First-principles data

C18H10Cl2 in P-1, at 3 GPa | rVV10 | orientationally averaged effective hole mass (harmonic average): 2.082 m_0